First-principles data

According to DFT-r2SCAN, intermetallic Li8Pb3 [R-3m] has a mean atoms-in-molecules (AIM) charge on Li of 0.85 e and a mean atoms-in-molecules (AIM) charge on Pb of -2.27 e.
At the DFT-r2SCAN level, Y2Rh5AgB2 [P4/mbm] shows a mean atoms-in-molecules (AIM) charge on Y of 1.71 e, a mean atoms-in-molecules (AIM) charge on Rh of -0.58 e, a mean atoms-in-molecules (AIM) charge on Ag of -0.20 e and a mean atoms-in-molecules (AIM) charge on B of -0.14 e.
At the r²SCAN+rVV10 level, Ag2S (disilver sulfide) [P4/nmm] shows a mean atoms-in-molecules (AIM) charge on Ag of 0.33 e and a mean atoms-in-molecules (AIM) charge on S of -0.66 e.
According to r²SCAN+U, Cu(HSeO3)2 [P21/c] has a mean atoms-in-molecules (AIM) charge on Cu of 1.29 e, a mean atoms-in-molecules (AIM) charge on H of 0.65 e, a mean atoms-in-molecules (AIM) charge on Se of 2.10 e and a mean atoms-in-molecules (AIM) charge on O of -1.13 e.
At the r²SCAN+rVV10 level, SrAg2SiSe4 [I222] shows a mean atoms-in-molecules (AIM) charge on Ag of 0.30 e, a mean atoms-in-molecules (AIM) charge on Sr of 1.56 e, a mean atoms-in-molecules (AIM) charge on Si of 2.23 e and a mean atoms-in-molecules (AIM) charge on Se of -1.10 e.
According to r²SCAN+rVV10, CaSb2 (calcium diantimonide) [Cmcm] has a mean atoms-in-molecules (AIM) charge on Ca of 1.38 e and a mean atoms-in-molecules (AIM) charge on Sb of -0.69 e.
At the r²SCAN+U level, SrCo(AsO4)(OH) [P212121] shows a mean atoms-in-molecules (AIM) charge on Sr of 1.67 e, a mean atoms-in-molecules (AIM) charge on Co of 1.43 e, a mean atoms-in-molecules (AIM) charge on H of 0.62 e, a mean atoms-in-molecules (AIM) charge on As of 2.79 e and a mean atoms-in-molecules (AIM) charge on O of -1.30 e.
According to DFT-r2SCAN, Ti2Si2AsSe [P4mm] has a mean atoms-in-molecules (AIM) charge on Ti of 1.44 e, a mean atoms-in-molecules (AIM) charge on Si of -0.52 e, a mean atoms-in-molecules (AIM) charge on As of -0.90 e and a mean atoms-in-molecules (AIM) charge on Se of -0.95 e.